{"compound": "Ga4Se3Te", "space_group": "P63mc", "system": "uniaxial ε_[1-100] = +1.5%, ε⊥ = 0", "method": "DFT-LDA", "remark": "doubtful: the gap is so narrow that the bands may be inverted", "hole effective mass mh* harmonically averaged over directions [m₀]": 0.095}
{"compound": "CdI2-type silicon(IV) sulfide", "method": "rMS-RPBEl", "hole effective mass mh* harmonically averaged over directions [m₀]": 0.502}